First-principles data

## MgSe2 (I4/mcm, No. 140)
HSE06 results
theoretical energy band gap: 0.48 eV

## CaCdLaAg (P4mm)
HSE06 results
theoretical energy band gap: 0.00 eV